Calculated properties

According to rev-vdW-DF2, Ti(cyclo[CCHCHCHCH]) adsorbed on Si-terminated C54-TiSi2(111) has a minimum adsorbate–surface Ti–Si distance of 2.55 Å, a shortest Ti_ads–Ti_surf distance of 2.70 Å, a minimum adsorbate–surface C–Si distance of 1.89 Å, a longest Ti-C bond length in the adsorbate of 2.38 Å and a longest carbon-carbon bond length in the adsorbate of 1.44 Å.